crystal, space group, method, result
Ti₆Ge₂Sb, P6̄2m, DFT-r2SCAN, Fermi-level density of states g(EF) in the presence of SOC 0.45 per eV per atom
Y₂IrAgC, P4/mmm, DFT-r2SCAN, Fermi-level density of states g(EF) in the presence of SOC 0.30 per eV per atom
ScPt₂Zn₂Ga₂, R3̄m, DFT-r2SCAN, Fermi-level density of states g(EF) in the presence of SOC 0.45 per eV per atom
CaAu₂Zn₆, P4/mmm, DFT-r2SCAN, Fermi-level density of states g(EF) in the presence of SOC 0.29 per eV per atom
ordered NiSn₀.₅Ge₀.₅, P6̄m2, DFT-r2SCAN, Fermi-level density of states g(EF) in the presence of SOC 0.48 per eV per atom
NbPt₆In, P4/mmm, DFT-r2SCAN, Fermi-level density of states g(EF) in the presence of SOC 0.15 per eV per atom
Y₆CTe₃Se₂, C2/m, r2SCAN+rVV10, Fermi-level density of states g(EF) in the presence of SOC 0.40 per eV per atom
Ca₂PdSn₂, P4/mbm, DFT-r2SCAN, Fermi-level density of states g(EF) in the presence of SOC 0.24 per eV per atom
SrCa2Ir, Pnma, DFT-r2SCAN, Fermi-level density of states g(EF) in the presence of SOC 0.55 per eV per atom
NaReO₂F₂, Cmcm, DFT-r2SCAN, Fermi-level density of states g(EF) in the presence of SOC 0.18 per eV per atom
TaGa₂Al, I4̄m2, DFT-r2SCAN, Fermi-level density of states g(EF) in the presence of SOC 0.12 per eV per atom
RuPt₂, Cmcm, DFT-r2SCAN, Fermi-level density of states g(EF) in the presence of SOC 1.08 per eV per atom; atomization energy per atom with SOC 5.45 eV per atom
UIrB₃, P6₃/mmc, DFT-r2SCAN, Fermi-level density of states g(EF) in the presence of SOC 0.69 per eV per atom
Ti₂VIr, Fm3̄m, DFT-r2SCAN, Fermi-level density of states g(EF) in the presence of SOC 0.74 per eV per atom; atomization energy per atom with SOC 5.75 eV per atom
ordered Ta₀.₈Nb₀.₂, I4/m, DFT-r2SCAN, Fermi-level density of states g(EF) in the presence of SOC 1.31 per eV per atom; atomization energy per atom with SOC 7.28 eV per atom
Ti₈Bi₂Sb, C2/m, DFT-r2SCAN, Fermi-level density of states g(EF) in the presence of SOC 0.44 per eV per atom